Computed values

According to LDA, the (0001) surface of SnO2 [P3221] (8.5 Å film) has an electron affinity of 5.83 eV. Experiment gives SnO2 (rutile, P42/mnm) an electron affinity of 4.5 eV (approximate, from conduction band minimum versus vacuum).